| Crystal | Case | Theory | Remark | Interatomic distance between bonded Xe and F atoms [angstrom] | Xe–O bond length to the surface [angstrom] | Vertical distance above the highest heavy atom of the adsorbate-free surface [angstrom] |
|---|---|---|---|---|---|---|
| SiO2 (amorphous, 4.1 surface OH per nm²) | Xe atom (in FXe; bonded to F, and to O of the surface) of reacted XeF2 (split into FXe (on O) and F (on Si)), adsorbed at a surface density of 0.69 × 10¹⁴ per cm² | r2SCAN+rVV10 | one small patch, and a learned potential made the glass; the surface is metastable, as it has a lower form; other products may be lower | 2.00 | 2.10 | 1.3 |